DFT results

According to transition-state theory on optB88-vdW//r2SCAN+rVV10, the reaction O-H* + Hf(MeCp)2Me2 → O-Hf(MeCp)Me2* + MeCpH (Hf(MeCp)2Me2 = dimethylbis(methylcyclopentadienyl)hafnium) at a full inhibitor layer of acetylacetone (enol) (bound by Hacac + OH* → C5H7O2* + H2O; 3.3 per nm²), less one molecule per cell, on amorphous HfO2 with 6.7 OH per nm² (1.19 nm² cell, gas at 10 Pa) (remark: not checked against measurements; from a constrained structure, not a true saddle; one patch of a glass that a learned potential made; with estimated vibrations) has a log10 of the rate constant from the adsorbed state in s⁻¹ at 250 °C of -25.1.
According to transition-state theory on optB88-vdW//r2SCAN+rVV10, (1,3-cyclohexadiene)(p-cymene)ruthenium adsorbed on a full inhibitor layer of acetylacetone (enol) (bound by Hacac → C5H7O2* + ½ H2; 3.4 per nm²) on clean TiN (100) facet (A = 1.78 nm², P = 10 Pa) (remark: not checked against measurements; its electronic state is in doubt; with estimated vibrations) has a log10(θ) at adsorption-desorption equilibrium for the intact molecule, 250 °C, reactions ignored of -6.7.